Calculated properties

At the DFT (r2SCAN) level, the (0001) surface of intermetallic MgCu3 (No. 160) (remark: on the first side of (0001), C next to Cu, O to Cu and Mg) shows a barrier to splitting adsorbed CO2 in r2SCAN of 0.49 eV, a transition-state energy for splitting CO2 in r2SCAN of 0.04 eV and an energy of CO2's fragments side by side in r2SCAN of -0.71 eV.
At the DFT (r2SCAN) level, the (100) surface of Ni3InN (Pm-3m) (remark: on the NiIn side of (100), nearest to Ni) shows a barrier to splitting adsorbed CO2 in r2SCAN of 0.47 eV, a transition-state energy for splitting CO2 in r2SCAN of 0.40 eV and an energy of CO2's fragments side by side in r2SCAN of -0.17 eV.